Relaxed structures from a DFT study of SiH2I2 adsorbed on Si-terminated PtSi(011) (axes b < a < c) precovered with 17.7 Pt per nm²

They can include metastable forms and reference structures, such as a clean host or a free molecule. Learned potentials proposed many of the starting structures, and made any amorphous part.

A slab (H2I2Pt76Si49), relaxed in rev-vdW-DF2 with the first 48 atoms held:
129
Lattice="13.2958 0 0 -5.9615 11.8844 0 0 0 27.5" pbc="T T F"
Si 6.135 1.099 6
Si 12.101 1.52 6
Si 1.321 4.07 6
Si 7.286 4.491 6
Si -3.494 7.041 6
Si 2.472 7.462 6
Si 4.988 10.012 6
Si -2.342 10.433 6
Pt 3.877 0.831 6.859
Pt 8.06 2.352 6.859
Pt -0.938 3.802 6.859
Pt 3.245 5.323 6.859
Pt 7.544 6.773 6.859
Pt -1.569 8.294 6.859
Pt 2.729 9.744 6.859
Pt 6.912 11.265 6.859
Pt 10.164 0.376 7.21
Pt 1.167 1.826 7.21
Pt 5.35 3.347 7.21
Pt 9.648 4.797 7.21
Pt 0.535 6.318 7.21
Pt 4.834 7.768 7.21
Pt -4.279 9.289 7.21
Pt 0.019 10.739 7.21
Si 7.906 0.108 8.069
Si 10.422 2.658 8.069
Si 3.091 3.079 8.069
Si 5.607 5.629 8.069
Si -1.723 6.051 8.069
Si 0.793 8.601 8.069
Si 6.758 9.022 8.069
Si -4.021 11.572 8.069
Si 4.608 0.151 9.099
Si 7.124 2.701 9.099
Si -0.206 3.122 9.099
Si 2.31 5.672 9.099
Si 8.275 6.093 9.099
Si -2.505 8.643 9.099
Si 3.461 9.065 9.099
Si 5.977 11.615 9.099
Pt 0.567 0.984 9.958
Pt 4.866 2.433 9.958
Pt 9.049 3.955 9.958
Pt 0.051 5.405 9.958
Pt 4.234 6.926 9.958
Pt 8.533 8.376 9.958
Pt -0.58 9.897 9.958
Pt 3.719 11.347 9.958
Pt 2.16 3.434 10.221
Pt 1.52 7.9 10.227
Pt 5.83 9.368 10.228
Pt 6.94 0.459 10.26
Pt 11.149 1.959 10.259
Pt 6.353 4.943 10.301
Pt -2.687 6.399 10.256
Pt -3.284 10.882 10.306
Si 8.876 1.696 11.134
Si -1.936 4.265 11.113
Si -0.774 7.653 11.128
Si 1.721 10.202 11.077
Si 2.928 1.272 11.167
Si 4.12 4.622 11.175
Si 6.601 7.212 11.193
Si 7.783 10.564 11.201
Si 0.795 4.667 12.223
Si 4.451 10.6 12.208
Si -0.459 1.237 12.31
Si 5.506 1.657 12.252
Si 8.026 4.265 12.283
Si 3.22 7.153 12.299
Si 9.176 7.615 12.267
Si -1.619 10.19 12.293
Pt 1.529 2.441 12.754
Pt 0.826 7.023 12.84
Pt 5.192 8.381 12.775
Pt 10.446 1.054 12.931
Pt 10.036 5.432 12.986
Pt 0.405 11.369 12.989
Pt 5.702 3.922 13.12
Pt 2.481 9.434 13.14
Pt -1.163 3.519 13.198
Pt 3.095 4.971 13.242
Pt -3.955 9.889 13.156
Pt 6.7 10.939 13.236
Pt 3.608 0.49 13.339
Pt 7.813 2.001 13.262
Pt -1.814 7.931 13.29
Pt 7.274 6.435 13.38
Si 9.791 3.273 14.213
Si 0.178 9.185 14.214
Si 2.67 11.713 14.277
Si -0.925 5.813 14.382
Si 4.405 2.426 14.678
Si 8.06 8.394 14.681
Pt 0.087 1.409 14.848
Si 5.373 5.675 14.853
Pt 3.688 7.398 14.879
Si -4.116 11.617 14.986
Pt 2.246 3.219 15.25
Pt 1.484 5.824 15.259
Pt 5.879 9.181 15.303
Pt 5.2 11.768 15.414
Pt 6.413 1.784 15.805
Pt -3.202 7.731 15.799
Pt -0.293 3.993 15.926
Pt 10.491 5.089 15.939
Pt 3.349 9.986 15.85
Pt 0.843 11.028 15.937
Pt 10.964 2.376 16.044
Pt 4.346 0.085 16.117
Pt 8.058 6.016 16.132
Pt 1.353 8.311 16.062
Pt 8.51 3.374 16.212
Pt -1.098 9.301 16.216
Pt 8.871 0.752 16.415
Pt 6.12 4.299 16.619
Pt -0.737 6.66 16.578
Pt 7.379 11.093 16.599
Pt 3.627 5.201 16.673
Pt -3.459 10.2 16.764
Pt 5.66 6.973 16.853
Pt 1.991 1.052 17.028
Pt 4.15 2.603 17.076
Pt 7.81 8.52 17.065
H 2.424 5.271 18.192
I 0.356 2.617 18.605
Si 1.406 4.843 19.27
I -0.374 6.556 19.485
H 1.985 4.611 20.625

A slab (H2I2Pt76Si49), relaxed in rev-vdW-DF2 with the first 48 atoms held:
129
Lattice="13.2958 0 0 -5.9615 11.8844 0 0 0 27.5" pbc="T T F"
Si 6.135 1.099 6
Si 12.101 1.52 6
Si 1.321 4.07 6
Si 7.286 4.491 6
Si -3.494 7.041 6
Si 2.472 7.462 6
Si 4.988 10.012 6
Si -2.342 10.433 6
Pt 3.877 0.831 6.859
Pt 8.06 2.352 6.859
Pt -0.938 3.802 6.859
Pt 3.245 5.323 6.859
Pt 7.544 6.773 6.859
Pt -1.569 8.294 6.859
Pt 2.729 9.744 6.859
Pt 6.912 11.265 6.859
Pt 10.164 0.376 7.21
Pt 1.167 1.826 7.21
Pt 5.35 3.347 7.21
Pt 9.648 4.797 7.21
Pt 0.535 6.318 7.21
Pt 4.834 7.768 7.21
Pt -4.279 9.289 7.21
Pt 0.019 10.739 7.21
Si 7.906 0.108 8.069
Si 10.422 2.658 8.069
Si 3.091 3.079 8.069
Si 5.607 5.629 8.069
Si -1.723 6.051 8.069
Si 0.793 8.601 8.069
Si 6.758 9.022 8.069
Si -4.021 11.572 8.069
Si 4.608 0.151 9.099
Si 7.124 2.701 9.099
Si -0.206 3.122 9.099
Si 2.31 5.672 9.099
Si 8.275 6.093 9.099
Si -2.505 8.643 9.099
Si 3.461 9.065 9.099
Si 5.977 11.615 9.099
Pt 0.567 0.984 9.958
Pt 4.866 2.433 9.958
Pt 9.049 3.955 9.958
Pt 0.051 5.405 9.958
Pt 4.234 6.926 9.958
Pt 8.533 8.376 9.958
Pt -0.58 9.897 9.958
Pt 3.719 11.347 9.958
Pt 11.147 1.951 10.229
Pt 2.163 3.436 10.223
Pt 5.833 9.374 10.247
Pt 6.949 0.458 10.257
Pt 6.342 4.943 10.302
Pt -2.688 6.397 10.263
Pt 1.524 7.898 10.251
Pt -3.283 10.888 10.269
Si 2.939 1.274 11.146
Si 8.864 1.714 11.135
Si -1.95 4.255 11.075
Si -0.743 7.626 11.132
Si 1.734 10.203 11.101
Si 4.11 4.638 11.204
Si 6.57 7.221 11.189
Si 7.782 10.571 11.199
Si 5.564 1.71 12.248
Si 0.783 4.648 12.207
Si 9.186 7.623 12.247
Si 4.471 10.595 12.225
Si -0.444 1.167 12.331
Si 8.022 4.271 12.295
Si 3.263 7.178 12.336
Si -1.553 10.206 12.255
Pt 1.518 2.419 12.747
Pt 5.233 8.427 12.85
Pt 10.473 1.043 12.853
Pt 0.837 6.992 12.926
Pt 10.044 5.45 12.996
Pt -3.871 9.921 13.043
Pt 0.439 11.394 12.994
Pt -1.194 3.473 13.13
Pt 5.688 3.992 13.136
Pt 3.018 4.987 13.247
Pt 2.496 9.431 13.183
Pt 3.675 0.528 13.302
Pt 7.837 2.004 13.289
Pt 7.297 6.484 13.344
Pt -1.805 7.948 13.254
Pt 6.793 10.857 13.329
Si 9.815 3.233 14.22
Si -0.967 5.747 14.247
Si 0.166 9.213 14.207
Si 2.719 11.683 14.321
Si 4.366 2.519 14.63
Si 8.058 8.537 14.601
Si -4.085 11.757 14.8
Pt 0.021 1.351 14.869
Pt 3.733 7.324 14.865
Si 5.529 5.67 14.998
Pt 2.156 3.207 15.275
Pt 5.108 11.719 15.29
Pt 1.463 5.822 15.42
Pt 5.989 9.13 15.469
Pt -3.358 7.669 15.72
Pt 6.329 1.721 15.796
Pt -0.378 3.995 15.828
Pt 10.381 5.035 15.894
Pt 3.312 9.884 15.918
Pt 0.768 10.982 15.939
Pt 4.246 0.031 16.074
Pt 10.928 2.322 16.082
Pt 7.899 5.961 16.06
Pt 1.223 8.302 16.082
Pt -1.268 9.284 16.125
Pt 8.455 3.294 16.205
Pt -0.877 6.667 16.385
Pt 8.811 0.693 16.463
Pt -3.723 10.21 16.502
Pt 3.659 5.109 16.553
Pt 6.097 4.182 16.771
Pt 1.9 1.03 16.98
Pt 4.064 2.529 17.031
Pt 7.049 11.262 16.983
Pt 5.57 6.91 17.093
Pt 7.783 8.397 17.407
H 0.346 0.655 17.897
I 4.107 8.72 18.555
Si 6.505 9.811 18.641
I 9.445 7.26 19.074
H 6.595 10.048 20.115

A slab (H2I2Pt76Si49), relaxed in rev-vdW-DF2 with the first 48 atoms held:
129
Lattice="13.2958 0 0 -5.9615 11.8844 0 0 0 27.5" pbc="T T F"
Si 6.135 1.099 6
Si 12.101 1.52 6
Si 1.321 4.07 6
Si 7.286 4.491 6
Si -3.494 7.041 6
Si 2.472 7.462 6
Si 4.988 10.012 6
Si -2.342 10.433 6
Pt 3.877 0.831 6.859
Pt 8.06 2.352 6.859
Pt -0.938 3.802 6.859
Pt 3.245 5.323 6.859
Pt 7.544 6.773 6.859
Pt -1.569 8.294 6.859
Pt 2.729 9.744 6.859
Pt 6.912 11.265 6.859
Pt 10.164 0.376 7.21
Pt 1.167 1.826 7.21
Pt 5.35 3.347 7.21
Pt 9.648 4.797 7.21
Pt 0.535 6.318 7.21
Pt 4.834 7.768 7.21
Pt -4.279 9.289 7.21
Pt 0.019 10.739 7.21
Si 7.906 0.108 8.069
Si 10.422 2.658 8.069
Si 3.091 3.079 8.069
Si 5.607 5.629 8.069
Si -1.723 6.051 8.069
Si 0.793 8.601 8.069
Si 6.758 9.022 8.069
Si -4.021 11.572 8.069
Si 4.608 0.151 9.099
Si 7.124 2.701 9.099
Si -0.206 3.122 9.099
Si 2.31 5.672 9.099
Si 8.275 6.093 9.099
Si -2.505 8.643 9.099
Si 3.461 9.065 9.099
Si 5.977 11.615 9.099
Pt 0.567 0.984 9.958
Pt 4.866 2.433 9.958
Pt 9.049 3.955 9.958
Pt 0.051 5.405 9.958
Pt 4.234 6.926 9.958
Pt 8.533 8.376 9.958
Pt -0.58 9.897 9.958
Pt 3.719 11.347 9.958
Pt 2.164 3.428 10.229
Pt 1.513 7.89 10.246
Pt 5.83 9.378 10.22
Pt 6.939 0.46 10.255
Pt 11.146 1.956 10.26
Pt 6.349 4.942 10.275
Pt -2.683 6.403 10.257
Pt -3.279 10.886 10.309
Si 8.872 1.692 11.133
Si -1.94 4.265 11.107
Si 6.613 7.214 11.148
Si 1.71 10.201 11.07
Si 2.935 1.269 11.198
Si 4.115 4.627 11.176
Si -0.768 7.649 11.152
Si 7.783 10.576 11.198
Si 0.778 4.648 12.211
Si 9.227 7.652 12.25
Si 4.435 10.585 12.205
Si -0.462 1.222 12.311
Si 5.503 1.686 12.273
Si 8.068 4.263 12.266
Si 3.195 7.129 12.302
Si -1.625 10.231 12.304
Pt 5.175 8.353 12.731
Pt 1.514 2.441 12.775
Pt 10.437 1.042 12.927
Pt 0.819 6.967 12.897
Pt 10.062 5.454 12.993
Pt 0.401 11.394 12.991
Pt 5.738 3.982 13.056
Pt 2.455 9.417 13.127
Pt -3.946 9.93 13.145
Pt -1.178 3.5 13.191
Pt 6.676 10.919 13.229
Pt 7.809 2.007 13.257
Pt 3.085 4.947 13.262
Pt 7.334 6.467 13.314
Pt -1.8 7.957 13.303
Pt 3.622 0.555 13.398
Si 9.791 3.266 14.209
Si 0.167 9.2 14.231
Si 2.645 11.692 14.256
Si -0.937 5.777 14.389
Si 4.441 2.615 14.689
Si 5.467 5.846 14.739
Si 8.048 8.45 14.65
Pt 0.042 1.361 14.845
Pt 3.648 7.335 14.841
Si -4.118 11.613 15.015
Pt 2.238 3.166 15.271
Pt 1.497 5.76 15.342
Pt 5.826 9.131 15.255
Pt 5.135 11.73 15.403
Pt 6.313 1.698 15.833
Pt -3.285 7.651 15.805
Pt 3.29 9.938 15.833
Pt -0.343 3.931 15.916
Pt 10.4 5.031 15.927
Pt 0.765 10.959 15.947
Pt 10.885 2.335 16.057
Pt 8.39 3.327 16.133
Pt 7.918 5.953 16.059
Pt 1.302 8.256 16.061
Pt 4.248 0 16.154
Pt -1.177 9.227 16.209
Pt 8.782 0.709 16.387
Pt 5.894 4.264 16.405
Pt -0.798 6.591 16.581
Pt 7.307 11.035 16.579
Pt -3.552 10.108 16.761
Pt 5.524 6.923 16.922
Pt 7.714 8.437 17.033
Pt 1.903 0.986 17.091
Pt 4.077 2.487 17.13
Pt 3.377 5.081 17.136
H 4.021 6.51 17.827
I 0.32 2.629 18.52
Si 1.881 4.755 18.776
I 0.135 6.559 19.288
H 2.342 4.48 20.174

A slab (H2I2Pt76Si49), relaxed in rev-vdW-DF2 with the first 48 atoms held:
129
Lattice="13.2958 0 0 -5.9615 11.8844 0 0 0 27.5" pbc="T T F"
Si 6.135 1.099 6
Si 12.101 1.52 6
Si 1.321 4.07 6
Si 7.286 4.491 6
Si -3.494 7.041 6
Si 2.472 7.462 6
Si 4.988 10.012 6
Si -2.342 10.433 6
Pt 3.877 0.831 6.859
Pt 8.06 2.352 6.859
Pt -0.938 3.802 6.859
Pt 3.245 5.323 6.859
Pt 7.544 6.773 6.859
Pt -1.569 8.294 6.859
Pt 2.729 9.744 6.859
Pt 6.912 11.265 6.859
Pt 10.164 0.376 7.21
Pt 1.167 1.826 7.21
Pt 5.35 3.347 7.21
Pt 9.648 4.797 7.21
Pt 0.535 6.318 7.21
Pt 4.834 7.768 7.21
Pt -4.279 9.289 7.21
Pt 0.019 10.739 7.21
Si 7.906 0.108 8.069
Si 10.422 2.658 8.069
Si 3.091 3.079 8.069
Si 5.607 5.629 8.069
Si -1.723 6.051 8.069
Si 0.793 8.601 8.069
Si 6.758 9.022 8.069
Si -4.021 11.572 8.069
Si 4.608 0.151 9.099
Si 7.124 2.701 9.099
Si -0.206 3.122 9.099
Si 2.31 5.672 9.099
Si 8.275 6.093 9.099
Si -2.505 8.643 9.099
Si 3.461 9.065 9.099
Si 5.977 11.615 9.099
Pt 0.567 0.984 9.958
Pt 4.866 2.433 9.958
Pt 9.049 3.955 9.958
Pt 0.051 5.405 9.958
Pt 4.234 6.926 9.958
Pt 8.533 8.376 9.958
Pt -0.58 9.897 9.958
Pt 3.719 11.347 9.958
Pt 11.15 1.954 10.25
Pt 2.163 3.427 10.228
Pt 1.521 7.897 10.244
Pt 5.83 9.371 10.228
Pt 6.941 0.461 10.257
Pt 6.347 4.941 10.3
Pt -2.69 6.403 10.258
Pt -3.282 10.887 10.308
Si 8.877 1.696 11.129
Si -1.947 4.266 11.081
Si -0.758 7.644 11.125
Si 1.72 10.205 11.086
Si 2.932 1.271 11.191
Si 4.117 4.624 11.194
Si 6.59 7.214 11.177
Si 7.781 10.566 11.196
Si 0.801 4.654 12.208
Si 4.454 10.598 12.208
Si -0.434 1.242 12.295
Si 5.51 1.673 12.263
Si 8.018 4.265 12.283
Si 3.229 7.169 12.312
Si 9.164 7.608 12.26
Si -1.613 10.205 12.288
Pt 1.547 2.45 12.786
Pt 5.204 8.391 12.78
Pt 10.452 1.045 12.92
Pt 0.819 6.996 12.898
Pt 10.04 5.435 12.993
Pt 0.414 11.373 12.991
Pt -1.183 3.485 13.14
Pt 5.688 3.948 13.139
Pt 2.485 9.42 13.149
Pt -3.954 9.881 13.14
Pt 6.721 10.967 13.241
Pt 7.818 2.006 13.257
Pt 3.073 5.002 13.251
Pt 7.261 6.435 13.35
Pt -1.821 7.948 13.254
Pt 3.617 0.492 13.374
Si 9.806 3.262 14.207
Si 0.177 9.197 14.205
Si -0.965 5.782 14.266
Si 2.684 11.727 14.279
Si 4.39 2.463 14.672
Si 8.06 8.368 14.682
Pt 0.059 1.49 14.893
Si 5.411 5.683 14.947
Pt 3.749 7.428 14.906
Si -4.22 11.622 14.889
Pt 2.236 3.286 15.317
Pt 5.925 9.213 15.285
Pt 1.551 5.871 15.363
Pt 5.224 11.818 15.422
Pt 6.439 1.837 15.791
Pt -3.193 7.782 15.807
Pt 3.386 10.031 15.841
Pt -0.289 4.087 15.855
Pt 10.499 5.136 15.934
Pt 0.884 11.077 15.951
Pt 4.419 0.12 16.136
Pt 10.994 2.438 16.07
Pt 8.048 6.072 16.084
Pt 1.371 8.37 16.087
Pt 8.542 3.421 16.209
Pt -1.084 9.36 16.203
Pt 8.9 0.8 16.417
Pt -0.744 6.738 16.397
Pt 7.388 11.156 16.634
Pt 6.172 4.318 16.701
Pt 3.691 5.247 16.719
Pt -3.444 10.277 16.688
Pt 2.025 1.076 16.862
Pt 5.718 7.012 17.011
Pt 4.17 2.622 17.064
Pt 7.857 8.591 17.085
H 1.64 8.155 18.087
I 4.762 8.635 19.004
I 2.464 5.233 19.335
Si 2.454 7.701 19.297
H 1.946 8.208 20.604
